Crystal, Space group, System, Method, Volume per atom [Å³ per atom]
Be2Al5Si2As9, C222, -, HSE06, 21.1
indium gallium antimonide InGa₃Sb₄, P4̄3m, -, r²SCAN+rVV10, 29.9
Ag₈BiIn₈Te₇S₇At, P1, -, HSEsol, 28.9
RaMnO3, P63/mmc, -, r²SCAN+U, 14.5
zirconium cobalt arsenide Zr₄Co₂As₅, P3̄m1, -, r2SCAN, 18.7
La₈Bi₇IO₃₂, P1, spin polarisation off, r2SCAN, 14.9
Sb₄(AsN₂)(N₃)₁₁, P1, -, r²SCAN+rVV10, 14.6
LiHgAl₃Si₃O₁₂, P1̄, -, r2SCAN, 13.0